Computed values

rev-vdW-DF2 gives Si₂H₆* on CO-precovered Si-terminated t-WSi₂(112) (9.6 CO per nm²) (lateral cell area: 1.24 nm²) (remark: the surface itself rearranges; the layer rearranges into a lower form than its reference; an adsorbed state may be short-lived; the layer has a lower arrangement that the search missed; the search may have missed a lower arrangement of the layer; may include a further rebuilding of the surface; the layer is metastable) a longest Si-H bond length within the adsorbate of 1.52 Å and a Si-Si bond length within the adsorbate of 2.35 Å.